Relaxed structures from a DFT study of the reaction Si-N-H* + AlMe3 → Si-N-AlMe2* + CH4 (next cycle's ligand exchange; following N-H* + SiCl4 → N-SiCl3* + HCl and then N-SiCl3* + NH3 → N-SiCl2(NH2)* + HCl and then N-SiCl2(NH2)* + NH3 → N-SiCl(NH2)2* + HCl and then N-SiCl(NH2)2* + NH3 → N-Si(NH2)3* + HCl; the grafted Si is bonded to one NH of the surface) on β-Si3N4(0001) with 6.0 NH2 and 6.0 NH per nm²

They can include metastable forms, forms that only their symmetry keeps from distorting, and reference structures, such as a clean host or a free molecule. Many lattices were held, and may come from another functional. Learned potentials proposed many of the starting structures, and made any amorphous part.

A slab (1 Al, 3 C, 59 H, 72 N and 46 Si atoms), relaxed in r2SCAN+rVV10 with the first 60 atoms held:
181
Lattice="13.1581 0 0 -6.5791 11.3953 0 0 0 27.5" pbc="T T F"
H 10.907 0.976 6
H 6.859 1.361 6
H 1.971 1.461 6
H 4.328 4.775 6
H 0.28 5.159 6
H 8.55 5.26 6
H -2.251 8.573 6
H 6.859 8.958 6
H 1.971 9.058 6
H 4.546 1.866 6.36
H -0.657 2.727 6.36
H 9.268 3.005 6.359
H -2.033 5.664 6.36
H 5.922 6.525 6.36
H 2.69 6.803 6.359
H 4.546 9.463 6.36
H -0.657 10.323 6.36
H -3.89 10.602 6.359
N 8.772 0 7.197
Si 10.487 0.212 7.197
Si 7.731 1.378 7.197
Si 1.52 2.207 7.197
N -0.203 2.392 7.197
N 4.609 2.426 7.197
N 8.752 2.779 7.197
N 2.193 3.798 7.197
Si 3.908 4.011 7.197
Si 1.152 5.177 7.197
Si 8.099 6.006 7.197
N -1.97 6.225 7.197
N 6.376 6.19 7.197
N 2.173 6.577 7.197
N -4.386 7.597 7.197
Si -2.672 7.809 7.197
Si 7.731 8.975 7.197
Si 1.52 9.804 7.197
N -0.203 9.989 7.197
N 4.609 10.023 7.197
N -4.406 10.375 7.197
N 4.386 0 8.649
N 10.985 1.02 8.649
N 1.97 1.372 8.649
N 6.782 1.406 8.649
Si 5.059 1.591 8.649
Si -1.152 2.42 8.649
Si 9.251 3.586 8.649
N -2.193 3.798 8.649
N 4.406 4.818 8.649
N 0.203 5.205 8.649
N 8.549 5.171 8.649
Si -1.52 5.39 8.649
Si 5.427 6.218 8.649
Si 2.672 7.384 8.649
N 4.386 7.597 8.649
N -2.173 8.617 8.649
N 1.97 8.969 8.649
N 6.782 9.003 8.649
Si 5.059 9.188 8.649
Si -1.152 10.017 8.649
Si -3.908 11.183 8.649
Si 10.491 0.201 10.101
Si 7.738 1.387 10.102
Si 1.504 2.208 10.103
N -0.222 2.391 10.097
N 4.618 2.414 10.095
N 8.761 2.79 10.094
N 2.192 3.798 10.131
Si 3.913 3.998 10.102
Si 1.159 5.189 10.102
Si 8.086 6.009 10.1
N -1.961 6.211 10.095
N 6.36 6.19 10.095
N 2.181 6.591 10.094
N -4.385 7.598 10.129
Si -2.664 7.798 10.102
Si 7.74 8.988 10.1
Si 1.503 9.801 10.106
N -0.22 9.989 10.093
N 4.618 10.011 10.091
N -4.4 10.391 10.094
N 2.193 11.391 10.13
Si 9.246 3.606 11.55
Si 5.079 9.18 11.544
N 4.383 0.006 11.639
N 10.986 1.002 11.558
N 1.946 1.376 11.558
N 6.798 1.42 11.555
Si 5.079 1.59 11.557
Si -1.165 2.405 11.56
N 4.41 4.798 11.556
N 0.217 5.221 11.558
N 8.535 5.181 11.554
Si -1.504 5.387 11.557
Si 5.415 6.203 11.555
Si 2.667 7.4 11.554
N 4.386 7.596 11.646
N -2.167 8.6 11.556
N 1.938 8.967 11.567
N 6.798 9.012 11.554
Si -1.169 10.011 11.551
Si -3.912 11.202 11.554
N -2.193 3.799 11.653
N -0.162 2.418 12.947
N 4.577 2.454 12.941
N 8.736 2.733 12.927
N 6.423 6.224 12.935
N -2.016 6.253 12.938
N 2.196 6.508 12.941
N -0.171 10.038 12.932
N 4.562 10.051 12.916
N -4.399 10.321 12.933
Si 10.462 0.219 13.017
Si 7.713 1.365 13.029
Si 1.537 2.202 13.026
Si 3.902 4.018 13.022
Si 1.148 5.153 13.019
Si 8.117 6.011 13.018
Si -2.678 7.828 13.022
Si 7.729 8.961 13.015
Si 1.516 9.816 13.029
N 8.764 0.001 13.168
N 2.195 3.793 13.18
N -4.384 7.598 13.184
H 4.184 1.82 13.638
H -0.485 3.121 13.614
H -2.424 5.619 13.625
H 2.992 6.389 13.576
H 6.075 6.886 13.628
H 4.223 9.408 13.626
H -3.645 10.284 13.62
H -0.517 10.713 13.614
H 9.408 2.842 13.679
H 1.881 7.913 14.222
N 2.102 1.373 14.429
N 4.33 4.941 14.414
N 0.145 5.088 14.422
N 8.658 5.175 14.435
N -2.231 8.725 14.427
N 1.949 8.914 14.429
N 6.723 8.944 14.431
N 10.976 0.911 14.514
N 6.76 1.289 14.451
H 11.895 1.336 14.547
H 6.166 9.787 14.52
H 1.793 0.422 14.575
H 8.236 4.275 14.623
H 5.305 5.151 14.575
H -0.523 5.831 14.576
H -1.247 8.922 14.558
H 6.113 2.028 14.68
H 10.322 1.405 15.104
H 7.224 0.88 15.258
H 2.061 1.906 15.288
H 3.85 4.708 15.272
H 0.603 4.801 15.277
H 8.643 5.749 15.27
H -2.674 8.429 15.287
H 7.259 8.813 15.283
H 4.212 10.687 15.65
H 4.674 9.137 15.978
Si 2.364 9.274 16.035
N 4.022 9.87 16.265
H 1.629 7.101 16.615
H 0.422 10.456 16.636
N 1.424 10.598 16.607
N 2.356 7.765 16.843
H -6.114 10.755 16.913
H 11.405 1.654 17.446
H 1.723 11.03 17.474
H 6.921 9.178 17.707
H 9.722 1.265 17.77
H 2.574 7.732 17.83
C 6.661 10.242 17.807
C 10.751 1.047 18.087
Al 4.712 10.528 18.054
H -5.91 10.62 18.653
H 10.846 1.46 19.099
H 4.122 8.31 19.306
H 2.754 9.425 19.446
C 3.85 9.369 19.416
H 4.188 9.658 20.419

A slab (1 Al, 2 C, 55 H, 72 N and 46 Si atoms), relaxed in r2SCAN+rVV10 with the first 60 atoms held:
176
Lattice="13.1581 0 0 -6.5791 11.3953 0 0 0 27.5" pbc="T T F"
H 10.907 0.976 6
H 6.859 1.361 6
H 1.971 1.461 6
H 4.328 4.775 6
H 0.28 5.159 6
H 8.55 5.26 6
H -2.251 8.573 6
H 6.859 8.958 6
H 1.971 9.058 6
H 4.546 1.866 6.36
H -0.657 2.727 6.36
H 9.268 3.005 6.359
H -2.033 5.664 6.36
H 5.922 6.525 6.36
H 2.69 6.803 6.359
H 4.546 9.463 6.36
H -0.657 10.323 6.36
H -3.89 10.602 6.359
N 8.772 0 7.197
Si 10.487 0.212 7.197
Si 7.731 1.378 7.197
Si 1.52 2.207 7.197
N -0.203 2.392 7.197
N 4.609 2.426 7.197
N 8.752 2.779 7.197
N 2.193 3.798 7.197
Si 3.908 4.011 7.197
Si 1.152 5.177 7.197
Si 8.099 6.006 7.197
N -1.97 6.225 7.197
N 6.376 6.19 7.197
N 2.173 6.577 7.197
N -4.386 7.597 7.197
Si -2.672 7.809 7.197
Si 7.731 8.975 7.197
Si 1.52 9.804 7.197
N -0.203 9.989 7.197
N 4.609 10.023 7.197
N -4.406 10.375 7.197
N 4.386 0 8.649
N 10.985 1.02 8.649
N 1.97 1.372 8.649
N 6.782 1.406 8.649
Si 5.059 1.591 8.649
Si -1.152 2.42 8.649
Si 9.251 3.586 8.649
N -2.193 3.798 8.649
N 4.406 4.818 8.649
N 0.203 5.205 8.649
N 8.549 5.171 8.649
Si -1.52 5.39 8.649
Si 5.427 6.218 8.649
Si 2.672 7.384 8.649
N 4.386 7.597 8.649
N -2.173 8.617 8.649
N 1.97 8.969 8.649
N 6.782 9.003 8.649
Si 5.059 9.188 8.649
Si -1.152 10.017 8.649
Si -3.908 11.183 8.649
N 8.773 0 10.124
Si 10.495 0.199 10.102
Si 7.741 1.389 10.092
Si 1.503 2.209 10.101
N -0.221 2.394 10.095
N 4.615 2.415 10.088
N 8.758 2.794 10.099
N 2.192 3.799 10.129
Si 3.911 4.001 10.1
Si 1.158 5.189 10.102
Si 8.086 6.004 10.105
N -1.963 6.211 10.096
N 6.362 6.188 10.094
N 2.181 6.59 10.093
N 8.771 7.595 10.131
Si -2.667 7.797 10.104
Si 7.737 8.985 10.102
Si 1.512 9.803 10.104
N -0.217 9.992 10.1
N 4.62 10.009 10.095
N -4.401 10.388 10.093
N 6.79 1.413 11.541
Si 5.067 1.586 11.542
N 4.378 0.001 11.642
N 10.991 0.998 11.554
N 1.946 1.376 11.553
Si -1.166 2.404 11.558
Si 9.24 3.601 11.568
N 4.415 4.801 11.553
N 0.214 5.215 11.554
N 8.529 5.174 11.563
Si -1.505 5.38 11.555
Si 5.421 6.205 11.557
Si 2.67 7.401 11.553
N 4.39 7.592 11.647
N -2.181 8.603 11.562
N 1.969 8.978 11.555
N 6.795 9.017 11.557
Si 5.074 9.181 11.558
Si -1.169 10.005 11.554
Si -3.92 11.2 11.552
N 10.96 3.794 11.653
N -0.16 2.418 12.937
N 4.54 2.448 12.924
N -2.004 6.25 12.937
N 6.426 6.216 12.94
N 2.183 6.511 12.931
N -0.153 10.009 12.923
N 4.56 10.041 12.94
N -4.407 10.322 12.936
Si 10.488 0.226 13.025
Si 7.75 1.34 12.978
Si 1.531 2.209 13.018
N 8.737 2.726 12.958
Si 3.89 4.03 13.012
Si 1.139 5.156 13.02
Si 8.121 6.005 13.033
Si -2.68 7.812 13.023
Si 7.722 8.958 13.02
Si 1.54 9.795 13.034
N 2.19 3.796 13.172
N -4.385 7.601 13.184
N 2.197 11.385 13.154
H 4.065 1.825 13.583
H 9.501 2.653 13.637
H -0.505 3.085 13.629
H -2.405 5.618 13.632
H 2.946 6.447 13.607
H 6.078 6.886 13.627
H 4.158 9.413 13.635
H -3.675 10.341 13.642
H -0.672 10.023 13.794
H 6.008 0.633 14.251
H 6.081 2.23 14.264
H 1.764 7.958 14.341
N 10.904 1.127 14.424
N 2.113 1.38 14.417
N 6.672 1.4 14.391
N 4.339 4.917 14.425
N 0.15 5.081 14.429
N 8.697 5.191 14.435
N 6.722 8.898 14.428
H 11.883 1.349 14.548
H 5.322 5.126 14.547
N -2.19 8.656 14.467
N 1.986 8.946 14.452
H 1.762 0.451 14.601
H 8.436 4.234 14.623
H -0.497 5.836 14.607
H 6.081 9.668 14.568
H -1.255 8.461 14.812
H -2.839 8.522 15.233
H 10.517 0.679 15.256
H 2.155 1.931 15.264
H 3.942 4.547 15.28
H 0.64 4.82 15.275
H 8.734 5.736 15.285
H 7.203 8.651 15.283
Si 1.784 9.521 16.08
H 9.34 2.297 16.208
Al 6.994 1.105 16.345
H 4.129 9.783 16.332
N 0.581 10.663 16.417
H 4.395 1.048 16.514
N 3.279 10.314 16.469
H 1.905 7.225 16.721
H -0.297 10.224 16.676
H 4.98 2.683 16.811
C 8.491 2.264 16.899
N 1.361 8.057 16.912
C 5.194 1.622 17.007
H 8.133 3.297 17.017
H 3.317 10.787 17.363
H 8.892 1.976 17.879
H 1.198 8.121 17.908
H 5.062 1.478 18.086

A slab (1 Al, 2 C, 55 H, 72 N and 46 Si atoms), relaxed in r2SCAN+rVV10 with the first 60 atoms held:
176
Lattice="13.1581 0 0 -6.5791 11.3953 0 0 0 27.5" pbc="T T F"
H 10.907 0.976 6
H 6.859 1.361 6
H 1.971 1.461 6
H 4.328 4.775 6
H 0.28 5.159 6
H 8.55 5.26 6
H -2.251 8.573 6
H 6.859 8.958 6
H 1.971 9.058 6
H 4.546 1.866 6.36
H -0.657 2.727 6.36
H 9.268 3.005 6.359
H -2.033 5.664 6.36
H 5.922 6.525 6.36
H 2.69 6.803 6.359
H 4.546 9.463 6.36
H -0.657 10.323 6.36
H -3.89 10.602 6.359
N 8.772 0 7.197
Si 10.487 0.212 7.197
Si 7.731 1.378 7.197
Si 1.52 2.207 7.197
N -0.203 2.392 7.197
N 4.609 2.426 7.197
N 8.752 2.779 7.197
N 2.193 3.798 7.197
Si 3.908 4.011 7.197
Si 1.152 5.177 7.197
Si 8.099 6.006 7.197
N -1.97 6.225 7.197
N 6.376 6.19 7.197
N 2.173 6.577 7.197
N -4.386 7.597 7.197
Si -2.672 7.809 7.197
Si 7.731 8.975 7.197
Si 1.52 9.804 7.197
N -0.203 9.989 7.197
N 4.609 10.023 7.197
N -4.406 10.375 7.197
N 4.386 0 8.649
N 10.985 1.02 8.649
N 1.97 1.372 8.649
N 6.782 1.406 8.649
Si 5.059 1.591 8.649
Si -1.152 2.42 8.649
Si 9.251 3.586 8.649
N -2.193 3.798 8.649
N 4.406 4.818 8.649
N 0.203 5.205 8.649
N 8.549 5.171 8.649
Si -1.52 5.39 8.649
Si 5.427 6.218 8.649
Si 2.672 7.384 8.649
N 4.386 7.597 8.649
N -2.173 8.617 8.649
N 1.97 8.969 8.649
N 6.782 9.003 8.649
Si 5.059 9.188 8.649
Si -1.152 10.017 8.649
Si -3.908 11.183 8.649
N 8.773 0 10.125
Si 10.495 0.199 10.102
Si 7.741 1.388 10.092
Si 1.503 2.209 10.101
N -0.221 2.394 10.095
N 4.614 2.415 10.088
N 8.758 2.793 10.099
N 2.192 3.799 10.13
Si 3.911 4.001 10.1
Si 1.158 5.19 10.103
Si 8.086 6.004 10.105
N -1.962 6.211 10.096
N 6.362 6.188 10.094
N 2.182 6.59 10.093
N 8.771 7.595 10.131
Si -2.667 7.797 10.103
Si 7.737 8.985 10.102
Si 1.511 9.802 10.105
N -0.218 9.992 10.1
N 4.619 10.009 10.095
N -4.401 10.388 10.093
N 6.79 1.415 11.541
Si 5.067 1.586 11.542
N 4.378 0.001 11.645
N 10.989 0.999 11.554
N 1.947 1.378 11.554
Si -1.165 2.404 11.558
Si 9.242 3.6 11.567
N 4.415 4.799 11.553
N 0.215 5.221 11.557
N 8.53 5.174 11.563
Si -1.505 5.382 11.557
Si 5.421 6.204 11.556
Si 2.672 7.4 11.552
N 4.391 7.592 11.645
N -2.18 8.603 11.56
N 1.965 8.975 11.556
N 6.795 9.016 11.556
Si 5.074 9.181 11.557
Si -1.169 10.006 11.554
Si -3.92 11.201 11.553
N 10.961 3.795 11.654
N -0.158 2.419 12.936
N 4.543 2.449 12.924
N 6.425 6.215 12.939
N -2.01 6.25 12.939
N 2.195 6.508 12.933
N -0.153 10.01 12.923
N 4.56 10.041 12.938
N -4.41 10.323 12.936
Si 10.488 0.224 13.025
Si 7.751 1.341 12.977
Si 1.533 2.21 13.019
N 8.74 2.725 12.959
Si 3.893 4.03 13.014
Si 1.143 5.159 13.02
Si 8.119 6.006 13.03
Si -2.684 7.816 13.019
Si 7.719 8.96 13.02
Si 1.54 9.793 13.036
N 2.192 3.798 13.176
N -4.388 7.602 13.183
N 2.196 11.385 13.155
H 4.073 1.827 13.587
H 9.504 2.65 13.637
H -0.506 3.083 13.629
H -2.438 5.619 13.62
H 2.976 6.414 13.588
H 6.077 6.886 13.625
H 4.168 9.417 13.642
H -3.675 10.333 13.64
H -0.659 10.092 13.796
H 5.987 0.673 14.262
H 6.118 2.263 14.294
H 1.927 7.941 14.318
N 10.912 1.119 14.426
N 2.115 1.382 14.417
N 6.681 1.412 14.398
N 4.337 4.925 14.417
N 0.15 5.09 14.427
N 8.7 5.192 14.433
N 2.002 8.948 14.446
N 6.721 8.893 14.429
H 11.895 1.335 14.536
N -2.211 8.674 14.458
H 1.77 0.451 14.603
H 8.441 4.233 14.614
H 5.313 5.143 14.562
H -0.55 5.802 14.576
H 6.076 9.657 14.583
H -1.256 8.555 14.777
H -2.836 8.506 15.237
H 10.549 0.651 15.257
H 2.166 1.932 15.264
H 3.89 4.637 15.278
H 0.61 4.811 15.283
H 8.715 5.735 15.285
H 7.199 8.627 15.279
Si 1.866 9.491 16.086
H 9.384 2.276 16.215
Al 7.035 1.079 16.341
N 0.649 10.639 16.387
H 1.117 7.251 16.5
H 4.184 9.727 16.512
N 3.341 10.288 16.521
H 4.446 0.951 16.564
H -0.196 10.203 16.745
H 4.987 2.605 16.836
C 8.522 2.255 16.89
N 1.661 7.99 16.923
C 5.237 1.553 17.035
H 8.156 3.288 16.976
H 3.315 10.848 17.363
H 8.904 1.994 17.886
H 1.547 7.982 17.925
H 5.131 1.413 18.118

A slab (1 Al, 2 C, 55 H, 72 N and 46 Si atoms), relaxed in r2SCAN+rVV10 with the first 60 atoms held:
176
Lattice="13.1581 0 0 -6.5791 11.3953 0 0 0 27.5" pbc="T T F"
H 10.907 0.976 6
H 6.859 1.361 6
H 1.971 1.461 6
H 4.328 4.775 6
H 0.28 5.159 6
H 8.55 5.26 6
H -2.251 8.573 6
H 6.859 8.958 6
H 1.971 9.058 6
H 4.546 1.866 6.36
H -0.657 2.727 6.36
H 9.268 3.005 6.359
H -2.033 5.664 6.36
H 5.922 6.525 6.36
H 2.69 6.803 6.359
H 4.546 9.463 6.36
H -0.657 10.323 6.36
H -3.89 10.602 6.359
N 8.772 0 7.197
Si 10.487 0.212 7.197
Si 7.731 1.378 7.197
Si 1.52 2.207 7.197
N -0.203 2.392 7.197
N 4.609 2.426 7.197
N 8.752 2.779 7.197
N 2.193 3.798 7.197
Si 3.908 4.011 7.197
Si 1.152 5.177 7.197
Si 8.099 6.006 7.197
N -1.97 6.225 7.197
N 6.376 6.19 7.197
N 2.173 6.577 7.197
N -4.386 7.597 7.197
Si -2.672 7.809 7.197
Si 7.731 8.975 7.197
Si 1.52 9.804 7.197
N -0.203 9.989 7.197
N 4.609 10.023 7.197
N -4.406 10.375 7.197
N 4.386 0 8.649
N 10.985 1.02 8.649
N 1.97 1.372 8.649
N 6.782 1.406 8.649
Si 5.059 1.591 8.649
Si -1.152 2.42 8.649
Si 9.251 3.586 8.649
N -2.193 3.798 8.649
N 4.406 4.818 8.649
N 0.203 5.205 8.649
N 8.549 5.171 8.649
Si -1.52 5.39 8.649
Si 5.427 6.218 8.649
Si 2.672 7.384 8.649
N 4.386 7.597 8.649
N -2.173 8.617 8.649
N 1.97 8.969 8.649
N 6.782 9.003 8.649
Si 5.059 9.188 8.649
Si -1.152 10.017 8.649
Si -3.908 11.183 8.649
N 8.773 0 10.124
Si 10.495 0.199 10.102
Si 7.741 1.389 10.092
Si 1.503 2.209 10.101
N -0.221 2.393 10.095
N 4.615 2.416 10.088
N 8.758 2.794 10.099
N 2.192 3.799 10.13
Si 3.911 4.001 10.1
Si 1.158 5.19 10.102
Si 8.086 6.004 10.105
N -1.963 6.211 10.096
N 6.362 6.188 10.094
N 2.181 6.59 10.093
N 8.771 7.595 10.132
Si -2.667 7.797 10.104
Si 7.736 8.985 10.102
Si 1.511 9.803 10.104
N -0.217 9.991 10.1
N 4.619 10.008 10.095
N -4.401 10.388 10.093
N 6.79 1.414 11.541
Si 5.067 1.586 11.541
N 4.378 0.001 11.642
N 10.991 0.998 11.554
N 1.946 1.377 11.553
Si -1.166 2.404 11.558
Si 9.241 3.601 11.567
N 4.415 4.801 11.553
N 0.214 5.216 11.554
N 8.53 5.175 11.563
Si -1.505 5.38 11.556
Si 5.421 6.205 11.557
Si 2.67 7.4 11.553
N 4.39 7.592 11.646
N -2.181 8.603 11.561
N 1.968 8.978 11.556
N 6.795 9.017 11.557
Si 5.073 9.181 11.558
Si -1.169 10.005 11.554
Si -3.919 11.201 11.551
N 10.96 3.794 11.652
N -0.16 2.417 12.938
N 4.54 2.448 12.923
N -2.005 6.25 12.937
N 6.425 6.217 12.94
N 2.184 6.511 12.932
N -0.153 10.011 12.922
N 4.56 10.04 12.94
N -4.408 10.322 12.935
Si 10.489 0.225 13.026
Si 7.751 1.342 12.977
Si 1.531 2.208 13.019
N 8.738 2.727 12.959
Si 3.89 4.03 13.011
Si 1.14 5.156 13.02
Si 8.12 6.005 13.033
Si -2.68 7.812 13.022
Si 7.721 8.959 13.02
Si 1.54 9.796 13.034
N 2.19 3.795 13.173
N -4.386 7.602 13.184
N 2.197 11.386 13.154
H 4.067 1.824 13.582
H 9.503 2.653 13.636
H -0.506 3.083 13.63
H -2.406 5.618 13.633
H 2.95 6.442 13.605
H 6.078 6.888 13.627
H 4.159 9.412 13.637
H -3.677 10.344 13.642
H -0.67 10.038 13.794
H 6.003 0.652 14.259
H 6.096 2.248 14.271
H 1.777 7.958 14.34
N 10.905 1.123 14.427
N 2.114 1.379 14.417
N 6.677 1.411 14.394
N 4.339 4.919 14.423
N 0.151 5.083 14.43
N 8.694 5.192 14.436
N 6.723 8.902 14.431
H 5.32 5.134 14.543
N -2.19 8.657 14.466
N 1.987 8.948 14.452
H 1.761 0.451 14.604
H 11.883 1.345 14.555
H 8.438 4.233 14.62
H -0.494 5.841 14.604
H 6.081 9.67 14.571
H -1.252 8.468 14.806
H -2.836 8.519 15.234
H 10.514 0.679 15.259
H 2.162 1.931 15.264
H 3.942 4.554 15.281
H 0.644 4.83 15.276
H 8.728 5.735 15.287
H 7.212 8.66 15.284
Si 1.773 9.521 16.08
H 9.341 2.309 16.194
Al 7.002 1.108 16.347
H 4.116 9.788 16.351
N 0.566 10.663 16.407
H 4.404 1.071 16.547
N 3.263 10.317 16.481
H -0.324 10.227 16.63
H 1.902 7.229 16.737
H 5.004 2.711 16.777
C 8.515 2.24 16.91
N 1.347 8.057 16.911
C 5.212 1.657 17.009
H 8.164 3.266 17.092
H 3.293 10.79 17.376
H 8.952 1.906 17.86
H 1.165 8.128 17.903
H 5.092 1.553 18.095

A slab (1 Al, 2 C, 55 H, 72 N and 46 Si atoms), relaxed in r2SCAN+rVV10 with the first 60 atoms held:
176
Lattice="13.1581 0 0 -6.5791 11.3953 0 0 0 27.5" pbc="T T F"
H 10.907 0.976 6
H 6.859 1.361 6
H 1.971 1.461 6
H 4.328 4.775 6
H 0.28 5.159 6
H 8.55 5.26 6
H -2.251 8.573 6
H 6.859 8.958 6
H 1.971 9.058 6
H 4.546 1.866 6.36
H -0.657 2.727 6.36
H 9.268 3.005 6.359
H -2.033 5.664 6.36
H 5.922 6.525 6.36
H 2.69 6.803 6.359
H 4.546 9.463 6.36
H -0.657 10.323 6.36
H -3.89 10.602 6.359
N 8.772 0 7.197
Si 10.487 0.212 7.197
Si 7.731 1.378 7.197
Si 1.52 2.207 7.197
N -0.203 2.392 7.197
N 4.609 2.426 7.197
N 8.752 2.779 7.197
N 2.193 3.798 7.197
Si 3.908 4.011 7.197
Si 1.152 5.177 7.197
Si 8.099 6.006 7.197
N -1.97 6.225 7.197
N 6.376 6.19 7.197
N 2.173 6.577 7.197
N -4.386 7.597 7.197
Si -2.672 7.809 7.197
Si 7.731 8.975 7.197
Si 1.52 9.804 7.197
N -0.203 9.989 7.197
N 4.609 10.023 7.197
N -4.406 10.375 7.197
N 4.386 0 8.649
N 10.985 1.02 8.649
N 1.97 1.372 8.649
N 6.782 1.406 8.649
Si 5.059 1.591 8.649
Si -1.152 2.42 8.649
Si 9.251 3.586 8.649
N -2.193 3.798 8.649
N 4.406 4.818 8.649
N 0.203 5.205 8.649
N 8.549 5.171 8.649
Si -1.52 5.39 8.649
Si 5.427 6.218 8.649
Si 2.672 7.384 8.649
N 4.386 7.597 8.649
N -2.173 8.617 8.649
N 1.97 8.969 8.649
N 6.782 9.003 8.649
Si 5.059 9.188 8.649
Si -1.152 10.017 8.649
Si -3.908 11.183 8.649
N 8.773 0 10.125
Si 10.495 0.199 10.102
Si 7.741 1.389 10.092
Si 1.503 2.21 10.101
N -0.221 2.394 10.095
N 4.614 2.415 10.088
N 8.759 2.794 10.099
N 2.191 3.8 10.131
Si 3.911 4.001 10.1
Si 1.158 5.191 10.103
Si 8.086 6.004 10.105
N -1.963 6.211 10.096
N 6.362 6.187 10.094
N 2.182 6.59 10.093
N 8.771 7.595 10.131
Si -2.667 7.797 10.103
Si 7.737 8.985 10.102
Si 1.51 9.802 10.105
N -0.218 9.992 10.1
N 4.619 10.009 10.095
N -4.402 10.388 10.093
N 6.79 1.416 11.542
Si 5.067 1.587 11.542
N 4.377 0.002 11.643
N 10.989 0.999 11.554
N 1.947 1.378 11.554
Si -1.165 2.404 11.558
Si 9.242 3.601 11.567
N 4.415 4.799 11.553
N 0.215 5.222 11.557
N 8.53 5.174 11.563
Si -1.505 5.382 11.557
Si 5.421 6.204 11.556
Si 2.672 7.4 11.553
N 4.39 7.592 11.644
N -2.18 8.603 11.56
N 1.964 8.975 11.558
N 6.795 9.017 11.556
Si 5.073 9.18 11.556
Si -1.17 10.007 11.553
Si -3.921 11.201 11.552
N 10.961 3.795 11.653
N -0.158 2.42 12.936
N 4.541 2.448 12.923
N -2.011 6.25 12.939
N 6.425 6.216 12.939
N 2.195 6.51 12.934
N -0.155 10.016 12.921
N 4.558 10.04 12.936
N -4.409 10.323 12.935
Si 10.487 0.223 13.025
Si 7.751 1.343 12.977
Si 1.533 2.211 13.019
N 8.741 2.726 12.959
Si 3.893 4.029 13.014
Si 1.144 5.16 13.021
Si 8.119 6.006 13.031
Si -2.684 7.816 13.019
Si 7.719 8.961 13.021
Si 1.537 9.795 13.037
N 2.192 3.798 13.177
N -4.388 7.603 13.185
N 2.195 11.387 13.156
H 4.07 1.826 13.585
H 9.506 2.651 13.636
H -0.506 3.084 13.628
H -2.437 5.618 13.619
H 2.975 6.417 13.591
H 6.076 6.885 13.626
H 4.166 9.415 13.64
H -3.674 10.334 13.639
H -0.662 10.093 13.795
H 5.99 0.678 14.268
H 6.116 2.269 14.289
H 1.915 7.945 14.329
N 10.916 1.115 14.426
N 2.113 1.38 14.417
N 6.682 1.42 14.4
N 4.342 4.923 14.417
N 0.152 5.092 14.428
N 8.697 5.192 14.433
N 6.72 8.901 14.429
H 11.898 1.33 14.536
N -2.206 8.673 14.457
N 1.989 8.952 14.452
H 1.767 0.448 14.596
H 8.438 4.232 14.613
H 5.318 5.139 14.561
H -0.548 5.804 14.578
H 6.073 9.664 14.575
H -1.25 8.55 14.773
H -2.829 8.506 15.238
H 10.55 0.649 15.258
H 2.158 1.927 15.267
H 3.895 4.635 15.278
H 0.614 4.816 15.283
H 8.711 5.734 15.286
H 7.2 8.649 15.283
Si 1.854 9.502 16.091
H 9.4 2.288 16.212
Al 7.044 1.1 16.344
N 0.644 10.658 16.392
H 1.078 7.273 16.516
H 4.176 9.726 16.515
N 3.335 10.289 16.525
H 4.454 1.006 16.617
H -0.206 10.226 16.74
H 5.022 2.658 16.839
C 8.54 2.265 16.889
N 1.638 8.004 16.931
H 8.181 3.3 16.986
C 5.262 1.608 17.058
H 3.312 10.851 17.367
H 8.924 1.994 17.881
H 1.529 8 17.935
H 5.177 1.495 18.146
